Simulation summary

With r²SCAN, we obtain for Ti₄MnBi₂ [I4/mcm] (remark: doubtful: it includes the strain energy of another functional's geometry) a heat of formation of -0.28 eV per atom.

Calculations on Rh3Cu3Ni2 [Amm2] with rMS-RPBEl (remark: doubtful: it includes the strain energy of another functional's geometry) yield a heat of formation of 0.12 eV per atom.

Calculations on ordered MgS₀.₅Te₀.₅ [I-42d] with r²SCAN yield a heat of formation of -1.33 eV per atom.

With HSE06, we obtain for K₂CuNbSe₄ [Fddd] a heat of formation of -1.07 eV per atom.